Simulation summary

Q: What does r2SCAN give for Fe3Rh4Ir (Pmma)?
A: The orbital-resolved DOS at EF for Fe 3d (eV⁻¹ per Fe atom) is 0.60, the orbital-resolved DOS at EF for Rh 4d (eV⁻¹ per Rh atom) is 0.60 and the orbital-resolved DOS at EF for Ir 5d (eV⁻¹ per Ir atom) is 0.92.

Task: estimate the r2SCAN result for Mn2Pd4Cu3 (C2/m).
Answer: orbital-resolved DOS at EF for Mn 3d (eV⁻¹ per Mn atom) 0.19, orbital-resolved DOS at EF for Pd 4d (eV⁻¹ per Pd atom) 0.14 and orbital-resolved DOS at EF for Cu 3d (eV⁻¹ per Cu atom) 0.077